a-HfO2 on a-In3GaZn2O8, Hf atom (bonded to 5 O at 1.96 to 2.07 Å; 2.3 Å from the defect's centre; 2.1 Å into the amorphous HfO2 from the interface) at an O vacancy with added 2 H (charge +4; at the interface) in a stack; HSE06 (remark: one small model of the interface; includes a wider rearrangement of the stack; the passivant doesn't stay bonded at the defect); intrinsic-atomic-orbital (IAO) charge of Hf (ground state) 1.54 e